Simulation summary

formula; system; theory; remark; binding energy before reaction (negative if bound) [eV]; ΔE_rxn from the separated reactants to the separated products [eV]; E(separated products, best site found) − E(separated reactants) [eV]; reaction energy from separated reactants to adsorbed products, before desorption [eV]; desorption energy of the gas-phase product [eV]
α-cristobalite SiO2(101) with 4.9 single silanols per nm²; "reaction O-HfCl3* + H2S → O-HfCl2(SH)* + HCl (co-reactant's ligand exchange; following O-H* + HfCl4 → O-HfCl3* + HCl; the grafted Hf is bonded to one O and one OH of the surface), 1.63 nm² cell"; ωB97M-V//r2SCAN+rVV10; not checked against measurements; -0.54; 0.69; 0.63; 0.51; 0.18